Calculations on an In atom (bonded to 5 O; to 6 O without the defect; 2.24 Å from the defect) at an O vacancy holding two H (charge +2; as one H on metal and a hydroxyl; the missing O was bonded to 1 In and 2 Ga; nearest metals Ga at 1.8 Å, In at 2.2 Å, Ga at 2.5 Å, Ga at 3.4 Å and Ga at 3.8 Å) in amorphous In-Ga-Zn oxide (In:Ga:Zn = 2:3:1) with DFT-r2SCAN (remark: such values missed their lab check, which had only other elements; a learned potential made the glass) yield a quadrupole coupling C_Q of ¹¹⁵In of 146 MHz and a field-gradient asymmetry η of 0.17.

With HSE06 on r²SCAN geometries, we obtain for an In atom (bonded to 5 O; to 6 O without the defect; 2.18 Å from the defect) at an O vacancy (charge +2; the missing O was bonded to 1 In and 2 Zn; nearest metals In at 2.2 Å, Zn at 2.3 Å, Zn at 2.5 Å, In at 3.2 Å and In at 3.7 Å) in amorphous In-Zn oxide (In:Zn = 5:1) (remark: such values missed their lab check, which had only other elements; a learned potential made the glass) a quadrupole coupling C_Q of ¹¹⁵In of 319 MHz.

Calculations on an In atom (bonded to 5 O; 3.50 Å from the defect) at an O vacancy holding two H (charge +2; as one H on metal and a hydroxyl; the missing O was bonded to 2 In and 1 Ga; nearest metals Ga at 1.9 Å, In at 2.3 Å, In at 2.4 Å, In at 3.4 Å and Ga at 3.5 Å) in amorphous ternary oxide containing indium and gallium in a mole ratio of 1 to 2 with HSE06 on r²SCAN geometries (remark: such values missed their lab check, which had only other elements; a learned potential made the glass; includes a lasting rearrangement of the glass) yield a quadrupole coupling C_Q of ¹¹⁵In of 72 MHz.

With DFT-r2SCAN, we obtain for an In atom (bonded to 5 O; to 6 O without the defect; 2.00 Å from the defect) at an O vacancy (charge 0; the missing O was bonded to 4 In; nearest metals In at 2.0 Å, In at 2.0 Å, In at 2.5 Å, In at 2.6 Å and In at 3.3 Å) in amorphous In-Zn oxide (In:Zn = 2:1) (remark: such values missed their lab check, which had only other elements; a learned potential made the glass; it may ionize in a larger cell; includes a lasting rearrangement of the glass) a quadrupole coupling C_Q of ¹¹⁵In of 132 MHz and a field-gradient asymmetry η of 0.86.

Calculations on an In atom (bonded to 6 O; 3.97 Å from the defect) at interstitial H (charge -1; as H on metal; nearest metals In at 1.8 Å, Zn at 2.6 Å, In at 3.1 Å, Zn at 3.1 Å and Zn at 3.1 Å) in amorphous In-Zn oxide (In:Zn = 1:1) with DFT-r2SCAN (remark: such values missed their lab check, which had only other elements; a learned potential made the glass; usually not the lowest form at this charge; the sign means little, as η is near 1) yield a quadrupole coupling C_Q of ¹¹⁵In of -71 MHz and a field-gradient asymmetry η of 0.94.

With DFT-r2SCAN, we obtain for an In atom (neighbours O at 2.11, 2.15, 2.18, 2.21 and 2.36 Å; H at 1.84 Å; nearest metal Ga at 3.14 Å; 1.84 Å from the defect) at an O vacancy with one H 3.6 Å away (charge -1; as H on metal; the missing O was bonded to 3 In; the metals nearest to the vacant site are Ga at 1.7 Å, In at 1.7 Å, In at 2.3 Å, In at 3.1 Å and In at 3.1 Å) in amorphous InGaZnO_x (In/Ga/Zn molar ratio 3/1/1) (remark: such values missed their lab check, which had only other elements; a learned potential made the glass; it may ionize in a larger cell; metals trap two of the electrons, and in HSE06 such forms are almost never as stable as charge +1) a quadrupole coupling C_Q of ¹¹⁵In of 263 MHz and a field-gradient asymmetry η of 0.82.

Calculations on an In atom (neighbours O at 2.13, 2.19, 2.19, 2.22 and 2.23 Å; H at 1.97 Å; nearest metal Zn at 2.96 Å; 1.97 Å from the defect) at an O vacancy holding one H (charge +1; as H on metal; the missing O was bonded to 4 In; nearest metals In at 2.1 Å, In at 2.2 Å, In at 2.4 Å, In at 2.7 Å and Zn at 3.0 Å) in amorphous InGaZnO_x (In/Ga/Zn molar ratio 2/1/3) with DFT-r2SCAN (remark: such values missed their lab check, which had only other elements; a learned potential made the glass) yield a quadrupole coupling C_Q of ¹¹⁵In of 167 MHz and a field-gradient asymmetry η of 0.42.

With DFT-r2SCAN, we obtain for an In atom (neighbours O at 2.08, 2.11, 2.13, 2.31 and 2.41 Å; H at 1.94 Å; nearest metal In at 3.12 Å; 1.94 Å from the defect) at an O vacancy holding two H (charge +2; as one H on metal and a hydroxyl; the missing O was bonded to 3 In and 1 Ga; nearest metals In at 2.1 Å, In at 2.2 Å, Ga at 2.4 Å, In at 2.4 Å and Ga at 3.7 Å) in amorphous InGaZnO_x (In/Ga/Zn molar ratio 3/2/1) (remark: such values missed their lab check, which had only other elements; a learned potential made the glass) a quadrupole coupling C_Q of ¹¹⁵In of 337 MHz and a field-gradient asymmetry η of 0.34.

With HSE06 on r²SCAN geometries, we obtain for an In atom (bonded to 6 O; 3.88 Å from the defect) at an O vacancy holding two H (charge +2; as one H on metal and a hydroxyl; the missing O was bonded to 2 Ga and 1 Zn; nearest metals Ga at 1.8 Å, Zn at 1.9 Å, Ga at 2.8 Å, Ga at 3.2 Å and In at 3.5 Å) in amorphous In-Ga-Zn oxide (In:Ga:Zn = 10:1:1) (remark: such values missed their lab check, which had only other elements; a learned potential made the glass) a quadrupole coupling C_Q of ¹¹⁵In of -164 MHz.

With DFT-r2SCAN, we obtain for an In atom (bonded to 5 O; 3.53 Å from the defect) at an O vacancy (charge +2; the missing O was bonded to 3 In and 1 Zn; nearest metals In at 2.2 Å, In at 2.4 Å, In at 2.4 Å, Zn at 2.9 Å and Ga at 3.5 Å) in amorphous InGaZnO_x (In/Ga/Zn molar ratio 2/1/1) (remark: such values missed their lab check, which had only other elements; a learned potential made the glass; includes a lasting rearrangement of the glass) a quadrupole coupling C_Q of ¹¹⁵In of 163 MHz and a field-gradient asymmetry η of 0.29.

With LAK on r²SCAN geometries, we obtain for an In atom (bonded to 5 O; 3.48 Å from the defect) at interstitial H (charge -1; as H on metal; nearest metals Ga at 1.6 Å, In at 2.1 Å, Ga at 3.0 Å, Ga at 3.1 Å and Ga at 3.4 Å) in amorphous In-Ga oxide (In:Ga = 2:1) (remark: such values missed their lab check, which had only other elements; a learned potential made the glass; usually not the lowest form at this charge; the sign means little, as η is near 1) a quadrupole coupling C_Q of ¹¹⁵In of 196 MHz.

With DFT-r2SCAN, we obtain for an In atom (with a share of the trapped electrons; neighbours O at 2.05, 2.18 and 2.18 Å; nearest metal In at 2.89 Å; 1.56 Å from the defect) at an O vacancy (charge 0; the missing O was bonded to 2 In and 2 Zn; nearest metals In at 1.6 Å, In at 1.9 Å, Zn at 2.3 Å, Zn at 2.7 Å and Zn at 2.9 Å) in amorphous InGaZnO_x (In/Ga/Zn molar ratio 5/1/6) (remark: such values missed their lab check, which had only other elements; a learned potential made the glass) a quadrupole coupling C_Q of ¹¹⁵In of -377 MHz and a field-gradient asymmetry η of 0.64.

With LAK on r²SCAN geometries, we obtain for an In atom (bonded to 5 O; 3.30 Å from the defect) at an O vacancy holding two H (charge 0; as two H on metals; the missing O was bonded to 1 In, 1 Ga and 2 Zn; nearest metals Zn at 1.9 Å, Zn at 2.0 Å, In at 2.2 Å, Ga at 2.3 Å and Ga at 3.6 Å) in amorphous InGaZnO_x (In/Ga/Zn molar ratio 1/4/1) (remark: such values missed their lab check, which had only other elements; a learned potential made the glass; includes a lasting rearrangement of the glass) a quadrupole coupling C_Q of ¹¹⁵In of -142 MHz.

With HSE06 on r²SCAN geometries, we obtain for an In atom (bonded to 5 O and 1 H; to 6 O without the defect; 2.40 Å from the defect) at an O vacancy holding one H (charge +1; as H on metal; the missing O was bonded to 2 In and 1 Ga; nearest metals Ga at 1.7 Å, In at 2.4 Å, In at 2.6 Å, In at 3.3 Å and In at 3.6 Å) in amorphous In-Ga-Zn oxide (In:Ga:Zn = 4:1:1) (remark: such values missed their lab check, which had only other elements; a learned potential made the glass) a quadrupole coupling C_Q of ¹¹⁵In of 320 MHz.

Calculations on an In atom (bonded to 6 O; 3.10 Å from the defect) at an O vacancy (charge +2; the missing O was bonded to 2 Ga and 1 Zn; nearest metals Zn at 2.1 Å, Ga at 2.4 Å, Zn at 2.9 Å, Ga at 2.9 Å and In at 3.1 Å) in amorphous InGaZnO4 with DFT-r2SCAN (remark: such values missed their lab check, which had only other elements; a learned potential made the glass) yield a quadrupole coupling C_Q of ¹¹⁵In of 154 MHz and a field-gradient asymmetry η of 0.08.

With r²SCAN with semicore states, we obtain for an In atom (bonded to 6 O at 2.04 to 2.53 Å) in amorphous-phase In2O3 (defect-free, quenched sample 6) (remark: such values missed their lab check, which had only other elements; a learned potential made the glass; the sign means little, as η is near 1) a quadrupole coupling C_Q of ¹¹⁵In of 221 MHz.

With LAK on r²SCAN geometries, we obtain for an In atom (bonded to 6 O; to 7 O without the defect; 2.05 Å from the defect) at an O vacancy (charge +2; the missing O was bonded to 3 In and 1 Ga; nearest metals In at 2.0 Å, In at 2.1 Å, Ga at 2.3 Å, In at 2.5 Å and Ga at 3.3 Å) in amorphous ternary oxide containing indium and gallium in a mole ratio of 1 to 1 (remark: such values missed their lab check, which had only other elements; a learned potential made the glass) a quadrupole coupling C_Q of ¹¹⁵In of 144 MHz.

With LAK on r²SCAN geometries, we obtain for an In atom (bonded to 6 O; to 5 O without the defect; 2.68 Å from the defect) at interstitial H (charge +1; as a hydroxyl; nearest metals Ga at 2.5 Å, Ga at 2.5 Å, Zn at 2.6 Å, In at 2.7 Å and In at 2.7 Å) in amorphous In-Ga-Zn oxide (In:Ga:Zn = 2:1:2) (remark: such values missed their lab check, which had only other elements; a learned potential made the glass; includes a lasting rearrangement of the glass) a quadrupole coupling C_Q of ¹¹⁵In of 176 MHz.